Calculated properties

| formula | system | theory | remark | highest occupied energy level vs. that of the polar Pca2_1 polymorph, aligned on the anions [eV] | conduction-band-minimum shift from the polar Pca21 phase's value, anion-aligned [eV] |
|---|---|---|---|---|---|
| centrosymmetric orthorhombic (Pbcn) HfO2 with La dopants on 6.25% and Mo dopants on 3.12% of the metal sites | 0 GPa, Hf29La2MoO64 quasirandom supercell, single configuration | HSE06 on r2SCAN+rVV10 geometries | not checked against measurements | -0.25 | 0.24 |
| P21/c monoclinic phase of Hf0.5Zr0.5O2 with Ce dopants occupying 3.12% of cation sites | 0 GPa, Zr16Hf15CeO64 quasirandom supercell, single configuration | HSE06 on r2SCAN+rVV10 geometries | not checked against measurements | 0.01 | 0.07 |
| antipolar orthorhombic (Pbca) HfO2 with Y on 18.8% of the cation sites and compensating vacancies on 4.69% of the O sites | stress-free, one quasi-random Hf26Y6O61 cell | HSE06 on r2SCAN+rVV10 geometries | not checked against measurements; the polar phase is strongly distorted; a more distorted form of the stress-free antipolar phase is lower | -0.14 | -0.09 |
| tetragonal (P42/nmc) ZrO2 with Fe on 6.25% of the cation sites and compensating vacancies on 1.56% of the O sites | stress-free, one quasi-random Zr30Fe2O63 cell | HSE06 on r2SCAN+rVV10 geometries | not checked against measurements | -0.05 | -0.07 |
| Y/Ti co-doped Hf0.5Zr0.5O2 (6.25/3.12 cat.%, antipolar o-phase, Pbca) with 1.56% of its O sites vacant for charge balance | 0 GPa, Zr15Hf14Y2TiO63 quasirandom supercell, single configuration | HSE06 on r2SCAN+rVV10 geometries | not checked against measurements | -0.15 | 0.35 |
| vacancy-compensated Er-doped ZrO2 in the antipolar Pbca structure, 12.5% Er on cation sites, 3.12% V_O on O sites | 0 GPa, Zr28Er4O62 quasirandom supercell, single configuration | HSE06 on r2SCAN+rVV10 geometries | not checked against measurements; a more distorted form of the stress-free polar phase is lower; 4f levels left out | -0.07 | 0.29 |
| titanium-doped ZrO2, antipolar orthorhombic phase (Pbca), dopant concentration 3.12% of cation sites | 0 GPa, Zr31TiO64 quasirandom supercell, single configuration | HSE06 on r2SCAN+rVV10 geometries | not checked against measurements | -0.12 | -0.08 |
| antipolar orthorhombic (Pbca) Hf0.5Zr0.5O2 with Fe on 6.25% of the cation sites and compensating vacancies on 1.56% of the O sites | stress-free, one quasi-random Hf15Zr15Fe2O63 cell | HSE06 on r2SCAN+rVV10 geometries | not checked against measurements | -0.08 | -0.05 |
| tetragonal (P42/nmc) Hf0.5Zr0.5O2 with Ba on 3.12% of the cation sites and compensating vacancies on 1.56% of the O sites | stress-free, one quasi-random Zr16Hf15BaO63 cell | HSE06 on r2SCAN+rVV10 geometries | not checked against measurements; the tetragonal cell is distorted, and is tetragonal only on average | -0.07 | 0.13 |
| P21/c Hf0.5Zr0.5O2 with 3.12% of the cations replaced by La and 3.12% by Ta | 0 GPa, Hf15Zr15LaTaO64 quasirandom supercell, single configuration | HSE06 on r2SCAN+rVV10 geometries | not checked against measurements | -0.01 | -0.10 |
| germanium-doped Hf0.5Zr0.5O2, antipolar orthorhombic phase (Pbca), dopant concentration 6.25% of cation sites | 0 GPa, Hf15Zr15Ge2O64 quasirandom supercell, single configuration | HSE06 on r2SCAN+rVV10 geometries | not checked against measurements | 0.11 | -0.30 |
| P42/nmc ZrO2 containing 12.5 cation% Ta and compensating cation vacancies on 3.12% of the cation sites | 0 GPa, Zr27Ta4O64 quasirandom supercell, single configuration | HSE06 on r2SCAN+rVV10 geometries | not checked against measurements | -0.05 | 0.16 |
| tetragonal ZrO2:Sc,Ta (P42/nmc, 3.12% Sc and 3.12% Ta relative to all cations) | 0 GPa, Zr30ScTaO64 quasirandom supercell, single configuration | HSE06 on r2SCAN+rVV10 geometries | not checked against measurements | -0.19 | 0.12 |
| t-Hf0.25Zr0.75O2 (space group P42/nmc) with uncompensated vacancies on 3.12% of the O sublattice | 0 GPa, Zr24Hf8O62 quasirandom supercell, single configuration | HSE06 on r2SCAN+rVV10 geometries | not checked against measurements | 0.47 | 0.20 |
| P21/c HfO2 with 3.12% of the cations replaced by Sc and 3.12% by Nb | 0 GPa, Hf30ScNbO64 quasirandom supercell, single configuration | HSE06 on r2SCAN+rVV10 geometries | not checked against measurements | 0.04 | -0.06 |
| monoclinic P21/c Hf0.5Zr0.5O2 with 18.8% cation-site Fe doping and 4.69% of O sites vacant for charge compensation | 0 GPa, Hf13Zr13Fe6O61 quasirandom supercell, single configuration | HSE06 on r2SCAN+rVV10 geometries | not checked against measurements; an electronic state is unsure | -0.10 | -0.11 |
| centrosymmetric orthorhombic (Pbcn) HfO2 with Y dopants on 6.25% and Ta dopants on 6.25% of the metal sites | 0 GPa, Hf28Y2Ta2O64 quasirandom supercell, single configuration | HSE06 on r2SCAN+rVV10 geometries | not checked against measurements | -0.36 | 0.16 |
| monoclinic P21/c HfO2 with 9.38% cation-site Sr doping and 4.69% of O sites vacant for charge compensation | 0 GPa, Hf29Sr3O61 quasirandom supercell, single configuration | HSE06 on r2SCAN+rVV10 geometries | not checked against measurements; the polar phase is strongly distorted | -0.17 | -0.43 |
| antipolar orthorhombic (Pbca) Hf0.5Zr0.5O2 with Ga on 18.8% of the cation sites and compensating vacancies on 4.69% of the O sites | stress-free, one quasi-random Hf13Zr13Ga6O61 cell | HSE06 on r2SCAN+rVV10 geometries | not checked against measurements | 0.07 | -0.06 |
| ZrO2 in the monoclinic P21/c structure, cation sublattice 12.5% occupied by Nb and 3.12% vacant to compensate the dopant charge | 0 GPa, Zr27Nb4O64 quasirandom supercell, single configuration | HSE06 on r2SCAN+rVV10 geometries | not checked against measurements | -0.09 | 0.05 |
| tetragonal P42/nmc HfO2 co-doped with Nb on 3.12% of cation sites and N on 1.56% of anion sites | 0 GPa, Hf31NbO63N quasirandom supercell, single configuration | HSE06 on r2SCAN+rVV10 geometries | not checked against measurements | -0.07 | 0.20 |
| monoclinic (P21/c) HfO2 with Te on 6.25% of the cation sites | stress-free, one quasi-random Hf30Te2O64 cell | HSE06 on r2SCAN+rVV10 geometries | not checked against measurements | -0.10 | -0.24 |
| Al/Si co-doped ZrO2 (12.5/6.25 cat.%, antipolar o-phase, Pbca) with 3.12% of its O sites vacant for charge balance | 0 GPa, Zr26Al4Si2O62 quasirandom supercell, single configuration | HSE06 on r2SCAN+rVV10 geometries | not checked against measurements; the polar phase is strongly distorted | 0.24 | 0.27 |
| non-polar orthorhombic (Pbcn) HfO2 with Zr on 75% of the cation sites, with the dopants filling adjacent cation planes in turn, normal to the polar phase's a axis | Zr24Hf8O64 supercell, zero stress | HSE06 on r2SCAN+rVV10 geometries | not checked against measurements | -0.41 | 0.22 |
| Sr-doped m-ZrO2 (P21/c, 6.25% cation substitution, charge-compensating vacancies at 3.12% of O sites, dopants sequentially filling neighboring cation planes normal to the polar-phase b axis) | Zr30Sr2O62 supercell, zero stress | HSE06 on r2SCAN+rVV10 geometries | not checked against measurements | -0.18 | -0.07 |
| tetragonal (P42/nmc) ZrO2 with La on 12.5% of the cation sites and compensating vacancies on 3.12% of the O sites, with the dopants filling adjacent cation planes in turn, normal to the polar phase's a axis | Zr28La4O62 supercell, zero stress | HSE06 on r2SCAN+rVV10 geometries | not checked against measurements; a more distorted form of the stress-free polar phase is lower; the tetragonal cell is distorted, and is tetragonal only on average | -0.20 | 0.11 |
| antipolar orthorhombic (Pbca) HfO2 with Sc on 3.12% of the cation sites and F on 1.56% of the anion sites | stress-free, one quasi-random Hf31ScO63F cell | HSE06 on r2SCAN+rVV10 geometries | not checked against measurements | -0.12 | -0.19 |
| Sn:Hf0.5Zr0.5O2 in the non-polar Pbcn phase, 12.5% Sn on cation sites | 0 GPa, Hf14Zr14Sn4O64 quasirandom supercell, single configuration | HSE06 on r2SCAN+rVV10 geometries | not checked against measurements | -0.37 | 0.02 |
| Sr-doped m-HfO2 (P21/c, 6.25% cation substitution, charge-compensating vacancies at 3.12% of O sites, dopants sequentially filling neighboring cation planes normal to the polar-phase b axis) | Hf30Sr2O62 supercell, zero stress | HSE06 on r2SCAN+rVV10 geometries | not checked against measurements | -0.27 | 0.51 |
| tetragonal HfO2:La,W (P42/nmc, 6.25% La and 3.12% W relative to all cations) | 0 GPa, Hf29La2WO64 quasirandom supercell, single configuration | HSE06 on r2SCAN+rVV10 geometries | not checked against measurements; the tetragonal cell is distorted, and is tetragonal only on average | -0.15 | 0.30 |
| tetragonal (P42/nmc) ZrO2 with La on 12.5% of the cation sites and F on 6.25% of the anion sites | stress-free, one quasi-random Zr28La4O60F4 cell | HSE06 on r2SCAN+rVV10 geometries | not checked against measurements; the tetragonal cell is distorted, and is tetragonal only on average | -0.04 | 0.10 |
| monoclinic P21/c Hf0.5Zr0.5O2 with 6.25% cation-site Sc doping and 1.56% of O sites vacant for charge compensation | 0 GPa, Hf15Zr15Sc2O63 quasirandom supercell, single configuration | HSE06 on r2SCAN+rVV10 geometries | not checked against measurements | 0.02 | 0.04 |